Computed values

Compound; Space group; Case; Functional; Remark; Result
wurtzite aluminum nitride; P63mc; Sc_Al-Be_Al pair, charge +1, spin 1, about C1 symmetry, nucleus: Al with 4 N at 1.85 to 1.94 Å, 3.81 Å from the atom with the most spin; DD-PBE0 on HSE06 geometries; the isotropic part lacks core polarization; "isotropic hyperfine parameter a for ²⁷Al -13.1 MHz; ²⁷Al anisotropic hyperfine constant b (A∥ = a + 2b) 0.85 MHz"
wurtzite ZnS doped with 33.3% Cd on the cation sites; -; stress-free, one quasi-random Zn32Cd16S48 cell, single domain; r2SCAN+rVV10; -; "clamped-ion term e33^(0) -0.70 C/m2; e33 − e33^(0), with e33^(0) the clamped-ion term 1.03 C/m2; clamped-ion elastic modulus C33 167 GPa"
bulk PdCl2; Pnnm; etch reaction PdCl2(s) + 2 PMe3(g) → PdCl2(PMe3)2(g); HSE06-D3(BJ)//r2SCAN+rVV10; only r2SCAN+rVV10 has a lab check's verdict; overall reaction energy, normalized per atom removed -2.10 eV
o-hafnia; Pca21; Mg_Hf-F_O pair, in its lowest form at each charge; DFT-HSE06; not checked against measurements; "change in defect formation energy at -1.5% volumetric strain under hydrostatic deformation, charge state -1, Fermi level at the VBM 16 meV; change in defect formation energy at +1.5% volumetric strain under hydrostatic deformation, charge state -1, Fermi level at the VBM -24 meV; E_form(ε_biax = -2%) − E_form(ε_biax = 0), (001) plane, q = -1, E_F = E_V -91 meV; E_form(ε_biax = +2%) − E_form(ε_biax = 0), (001) plane, q = -1, E_F = E_V -10 meV; change in defect formation energy at -1% strain under uniaxial stress along [100], charge state -1, Fermi level at the VBM -21 meV; change in defect formation energy at +1% strain under uniaxial stress along [100], charge state -1, Fermi level at the VBM 14 meV"
titanium monosilicide; Pnma; vacancy-mediated Fe diffusion, on Ti's site, paired with a vacancy of Ti, axes b < c < a, rich limits set by the pure elements or spontaneous vacancies, ignoring other compounds; optB86b-vdW on r2SCAN geometries; "the same calculation in r2SCAN missed its lab check; diffusion in real samples may be far faster"; "activation energy of diffusion with equilibrium vacancies, Ti-rich 6.05 eV; activation energy of diffusion with equilibrium vacancies, Si-rich 4.51 eV"
amorphous multicomponent oxide with In, Ga and Zn cations in a mole ratio of 1:1:2; -; "In atom (neighbours O at 2.04, 2.09, 2.12, 2.16 and 2.17 Å; nearest metal Zn at 3.00 Å; 3.94 Å from the defect) at an O vacancy holding one H (charge 0; as H on metal; the missing O was bonded to 3 In and 1 Zn; nearest metals Zn at 1.9 Å, In at 2.0 Å, In at 2.3 Å, In at 2.6 Å and Zn at 3.7 Å)"; HSE06 on r2SCAN geometries; "a learned potential made the glass; it may ionize in a larger cell; this form is never the stable one in HSE06"; "s-orbital spin population in the atom's PAW sphere 0.006 electrons; p contribution to the atom's net spin in its projector augmented-wave (PAW) sphere 0.005 electrons; spin-up minus spin-down d occupation in the atom's PAW sphere 0.001 electrons"
amorphous In-Ga-Zn oxide (In:Ga:Zn = 3:1:2); -; "O atom (bonded to 2 In and 1 Zn; to 3 In and 1 Zn without the defect; 1.53 Å from the defect) at interstitial H (charge +1; as a hydroxyl; nearest metals Ga at 2.3 Å, In at 2.7 Å, In at 2.7 Å, In at 2.9 Å and In at 2.9 Å)"; DFT-r2SCAN; "such values missed their lab check; a learned potential made the glass; includes a lasting rearrangement of the glass"; "¹⁷O quadrupolar coupling constant C_Q 2.77 MHz; quadrupole asymmetry parameter η 0.55"
initially bare W(110), then modified (added H: 7.1 per nm²); -; recoil ejection of H from the surface, kick along the outward normal to the H atom, which has 3 H-W bonds to the surface and is outermost, 0.85 nm² cell at 0 K; RPBE on r2SCAN geometries; the same calculation in r2SCAN missed its lab check on differences between elements' cohesive energies; unrelaxed removal energy of neutral H (all atoms fixed) 2.85 eV